Calculated properties

RPBE against the same mixture relaxed again run on Ta4AlC3 [P63/mmc, #194], compare: mixture finished: ΔE_RPBE vs. competing-phase mixture = 1 meV per atom
RPBE against the same mixture relaxed again run on Hf5TaOs4 [P4/mmm, #123], compare: mixture finished: ΔE_RPBE vs. competing-phase mixture = 40 meV per atom
RPBE against the same mixture relaxed again run on Th2TcAl3 [P63/mmc], compare: mixture finished: ΔE_RPBE vs. competing-phase mixture = -26 meV per atom
RPBE against the same mixture relaxed again run on Ga2GeSe [I-42d], compare: mixture finished: ΔE_RPBE vs. competing-phase mixture = 10 meV per atom